According to PBE, C2SiTi (R3m, rhombohedral) has a static relative permittivity of 19.9.
According to PBEsol, Mo2IrCu (Pmm2) has a Poisson's ratio (Voigt–Reuss–Hill average) of 0.317, a longitudinal acoustic velocity (polycrystalline average) of 5.782 km/s, a transverse sound velocity v_t of the polycrystalline aggregate of 2.994 km/s and a θ_D^el of 414.1 K.
At the PET-MAD-S 1.6 (machine-learned potential) level, Al2AsGaN4 (I-42m, tetragonal) (remark: without LO-TO splitting) shows a highest phonon wavenumber at q = 0 (without LO–TO splitting) of 661 cm-1.
According to PET-OMat-S (machine-learned potential), AlBP2 (P-4m2, tetragonal) (ε_biax = -0.75% in the (110) plane) has a lowest optical-branch frequency at the BZ center (negative for an imaginary mode) of 199.9 cm-1.